Formula & System & Theory & Remark & Lower limit of log10 of the uptake rate on TiN(100) over that on SiO2 (250 °C) & Upper limit of log10 of the uptake rate on TiN(100) over that on SiO2 (250 °C) \\
\hline
bare TiN(100) vs. amorphous SiO₂ (4.1 OH nm⁻²) & initial uptake of MoCl5 after the inhibitor acetic acid (100 Pa; a full layer wherever it stays), 10 Pa precursor partial pressure & transition-state theory on r²SCAN+rVV10 (no better than guessing on published processes) & this method missed its lab check on sticking probabilities; first steps on ideal surfaces, not a film's selectivity; one patch of a glass that a learned potential made; the limits are for a further step that takes 1 s or no time; the slab has a lower form; this approach missed its lab check on selectivity; uptake on TiN(100) is rough & 11.1 & 17.7 \\